First-principles data

ordered Hg0.5Cd0.25Zn0.25S (P2, monoclinic) (temperature: 300, doping: 19) was studied in r²SCAN, where its n-type complexity factor Nv*K* at 300 K and n = 10¹⁹ cm⁻³ equals 0.7, its ratio of the maximum n-type power factor along the best axis to the worst-axis power factor at the same carrier concentration and 300 K equals 1.4, its Nv*K* (p-type, 10¹⁹ cm⁻³, 300 K) equals 1.4 and its thermoelectric power factor (PF) anisotropy ratio, best/worst axis, with hole doping optimised for the best axis (T = 300 K) equals 8.3.